At the r²SCAN0 level, silicon at the carbon position in CLiO2 (P2_1/c) (dopant: Si, 25%) shows a computed widest gap near the Fermi level of 5.784 eV and a computed gap between filled and empty levels of 5.784 eV.

At the DFT-r2SCAN level, AsTi2 (I4/mmm) shows a lattice constant a of 3.673 Å, a lattice constant c of 14.18 Å, a density of 5.926 g/cm³, a mean distance to the nearest neighbour of 2.605 Å and a shortest distance between two atoms of 2.597 Å.